Calculated properties

interstitial O near the interface of amorphous ZrO2 on amorphous Al2O3, 0.2 Å into the amorphous Al2O3 from interface 2, bonded to 1 Al + 1 O + 2 Zr at charge 0, bonded to 2 Al + 1 Zr at charge -2 / hybrid DFT (HSE06) (remark: one site in one model; this method missed its lab check) / isotropic O-17 hyperfine coupling of the atom with the most spin (charge state -1): -77.6 MHz
a Ga vacancy with added H near the interface of amorphous SiO2 on β-Ga2O3(-201), 2.5 Å into the β-Ga2O3 from interface 1 / hybrid DFT (HSE06) (remark: one site in one model; this method missed its lab check) / isotropic O-17 hyperfine coupling of the atom with the most spin (charge state -1): -47.5 MHz
O interstitial near the m-ZrO2(001)/a-SiO2 interface, 4.1 Å into the amorphous SiO2 from interface 1, bonded to 2 Si at charge 0, bonded to 2 Si at charge -2 / hybrid DFT (HSE06) (remark: one site in one model; the defect moves or rebonds away from this site; this method missed its lab check) / isotropic O-17 hyperfine coupling of the atom with the most spin (charge state -1): -43.4 MHz
interstitial O near the interface of amorphous Al2O3 on amorphous In3GaZn2O8, 2.5 Å into the amorphous In3GaZn2O8 from interface 2, bonded to 1 Ga + 2 In + 1 Zn at charge +1, bonded to 3 In + 1 Zn at charge -2 / hybrid DFT (HSE06) (remark: one site in one model; this method missed its lab check) / isotropic O-17 hyperfine coupling of the atom with the most spin (charge state -1): -89.9 MHz
Mg_Ga defect near the interface between amorphous Al2O3 and the amorphous InGa3Zn2O8 beneath it, 0.3 Å into the amorphous InGa3Zn2O8 from interface 1, at a site bonded to 4 O / hybrid DFT (HSE06) (remark: one site in one model; this method missed its lab check) / isotropic O-17 hyperfine coupling of the atom with the most spin (charge state 0): -49.0 MHz
oxygen vacancy with incorporated fluorine near the interface between amorphous La2O3 and the amorphous SiO2 beneath it, 1.8 Å into the amorphous La2O3 from interface 1 / hybrid DFT (HSE06) (remark: one site in one model; this method missed its lab check) / isotropic O-17 hyperfine coupling of the atom with the most spin (charge state +2): -85.0 MHz
interstitial O near the interface of amorphous Al2O3 on bixbyite In2O3(001), 0.4 Å into the amorphous Al2O3 from interface 2, bonded to 2 Al + 1 In at charge +2, bonded to 4 Al at charge -2 / hybrid DFT (HSE06) (remark: one site in one model; the defect moves or rebonds away from this site; its depth differs with its charge; this method missed its lab check) / isotropic O-17 hyperfine coupling of the atom with the most spin (charge state -1): -47.2 MHz
O interstitial near the amorphous HfO2/amorphous SiO2 interface, 5.3 Å into the amorphous HfO2 from interface 1, bonded to 2 O at charge +2, bonded to 3 Hf at charge -2 / hybrid DFT (HSE06) (remark: one site in one model; this method missed its lab check) / isotropic O-17 hyperfine coupling of the atom with the most spin (charge state +1): -56.1 MHz